Calculations on B at the Hf position in triclinic HfZrO₄ (HZO) (space group P-1, no. 2) (ordered alloy) with DD-RSH-CAM (remark: this method missed its lab check) yield a highest stable charge of 3 e and a lowest stable charge of -1 e.

With r2SCAN with HSE06 band edges, we obtain for P at an interstitial site in cubic diamond (carbon) (remark: a lower state may be missing; a further charge may be stable) a highest stable charge of 1 e and a lowest stable charge of -1 e.